Computed values

Within harmonic transition-state theory on rev-vdW-DF2, Mo(NH2)Cl* dissociation to MoCl* + NH2* on β-Mo2N(001) (Mo/N termination) (remark: this method missed its lab check on barriers) is found to have a log10 of the backward rate constant in s⁻¹ (300 °C, per site at unit coverages) of 8.9.

the elementary step CHOH* → CH* + OH* on Si-terminated PtSi(011) (b < a < c setting) was studied in harmonic transition-state theory on r2SCAN+rVV10//rev-vdW-DF2 (remark: the same calculation in rev-vdW-DF2 missed its lab check on barriers; the surface itself rearranges), where its log10 of the backward rate constant in s⁻¹ (300 °C, per site at unit coverages) equals -4.7.

the MoSi2(10-11) surface reaction SiBr3I* → SiBr3* + I* (hexagonal crystal structure, Si-terminated slab) was studied in harmonic transition-state theory on RPBE//rev-vdW-DF2 (remark: the surface itself rearranges), where its log10 of the backward rate constant in s⁻¹ (300 °C, per site at unit coverages) equals 4.4 and its log10 of the reaction probability per collision from the gas (300 °C) equals -11.6.

the reaction SiH3* → SiH2* + H* on Ni(111) was studied in harmonic transition-state theory on r2SCAN+rVV10//rev-vdW-DF2 (remark: the same calculation in rev-vdW-DF2 missed its lab check on barriers), where its log10 of the backward rate constant in s⁻¹ (300 °C, per site at unit coverages) equals 11.1.

the elementary step HCN* + * → CH* + N* on θ-CuAl2(001) with Al termination was studied in harmonic transition-state theory on r2SCAN+rVV10//rev-vdW-DF2 (remark: the same calculation in rev-vdW-DF2 missed its lab check on barriers), where its log10 of the backward rate constant in s⁻¹ (300 °C, per site at unit coverages) equals -9.8 and its log10 of the reaction probability per collision from the gas (300 °C) equals 0.0.

Within harmonic transition-state theory on RPBE//rev-vdW-DF2, O* + HF* → F* + OH* on Cu(111) is found to have a log10 of the backward rate constant in s⁻¹ (300 °C, per site at unit coverages) of 9.6.

C6* chain formation from the C6* ring on silicon-terminated CoSi2(111) (chain-C6: a chain of bare carbon atoms, ring-C6: a ring of bare carbon atoms) was studied in harmonic transition-state theory on rev-vdW-DF2 (remark: this method missed its lab check on barriers; the surface itself rearranges), where its log10 of the backward rate constant in s⁻¹ (300 °C) equals -5.3.

the reaction SiH3SiH* → SiH3* + SiH* on Si/Ti-terminated C54-TiSi2(131) (axes a < b < c) was studied in harmonic transition-state theory on rev-vdW-DF2 (remark: this method missed its lab check on barriers), where its log10 of the backward rate constant in s⁻¹ (300 °C, per site at unit coverages) equals 6.8.

Within harmonic transition-state theory on optB88-vdW//rev-vdW-DF2, SiCl3N(CH3)2* → SiCl2N(CH3)2* + Cl* on the Si-terminated Mo3Si(110) surface (remark: the same calculation in rev-vdW-DF2 missed its lab check on barriers) is found to have a log10 of the backward rate constant in s⁻¹ (300 °C, per site at unit coverages) of -1.0 and a log10 of the reaction probability per collision from the gas (300 °C) of -3.1.

Within harmonic transition-state theory on optB88-vdW//rev-vdW-DF2, adsorbed NH2 + adsorbed O → adsorbed NH + adsorbed OH on Ru/Si-terminated CsCl-type RuSi(110) (remark: the same calculation in rev-vdW-DF2 missed its lab check on barriers) is found to have a log10 of the backward rate constant in s⁻¹ (300 °C, per site at unit coverages) of 5.7.

the decomposition of adsorbed SiH3OCH(CH2N(CH3)2)(CH3) to adsorbed SiH2OCH(CH2N(CH3)2)(CH3) and an adsorbed hydrogen atom on the silicon-terminated (111) surface of NiSi2 was studied in harmonic transition-state theory on RPBE//rev-vdW-DF2 (remark: it probably has a faster way to split), where its log10 of the backward rate constant in s⁻¹ (300 °C, per site at unit coverages) equals -0.9 and its log10 of the reaction probability per collision from the gas (300 °C) equals -18.2.

Within harmonic transition-state theory on rev-vdW-DF2, the reaction CO* → C* + O* on Ni/Si-terminated NiSi(111) (remark: this method missed its lab check on barriers; the surface itself rearranges) is found to have a log10 of the backward rate constant in s⁻¹ (300 °C, per site at unit coverages) of -4.3.

CH3CHCH2* → CH3CHCH* + H* on the Al-terminated Al3Ti(110) surface was studied in harmonic transition-state theory on RPBE//rev-vdW-DF2, where its log10 of the backward rate constant in s⁻¹ (300 °C, per site at unit coverages) equals 7.8 and its log10 of the reaction probability per collision from the gas (300 °C) equals -13.7.

Within harmonic transition-state theory on r2SCAN+rVV10//rev-vdW-DF2, the SiFI2* → SiI2* + F* step on the Ni-terminated δ-Ni2Si(100) slab (axes b < a < c) (remark: the same calculation in rev-vdW-DF2 missed its lab check on barriers; a bond is so stretched that an adsorbate may be little more than its pieces) is found to have a log10 of the backward rate constant in s⁻¹ (300 °C, per site at unit coverages) of 3.0.

the reaction Co(acac)3* → Co(CH3C(O)CHC(CH2)O)(acac)2* + H* on Al/Co-terminated CoAl(110) (acac: acetylacetonate) was studied in harmonic transition-state theory on r2SCAN+rVV10//rev-vdW-DF2 (remark: the same calculation in rev-vdW-DF2 missed its lab check on barriers; close to its periodic image, so may depend on the cell's size; the slab's lower magnetic state isn't used), where its log10 of the backward rate constant in s⁻¹ (300 °C, per site at unit coverages) equals 0.9.

CH3F(ads) → CH3(ads) + F(ads) on the Rh(111) surface was studied in harmonic transition-state theory on RPBE//rev-vdW-DF2 (remark: only an estimate, as no saddle converged), where its log10 of the backward rate constant in s⁻¹ (300 °C, per site at unit coverages) equals 1.5 and its log10 of the reaction probability per collision from the gas (300 °C) equals -15.2.